First-principles data

Compound, Theory, Result
Ti2InC MAX phase, revPBE, aggregate shear modulus 93.9 GPa; orientation-averaged Young's modulus 224 GPa; Poisson coefficient ν in the isotropic approximation 0.192; C11 273 GPa; C12 62.3 GPa; C13 48.2 GPa
6H-B phase of Ba3NiSb2O9, PBE+D3, computed electronic band gap 0.30 eV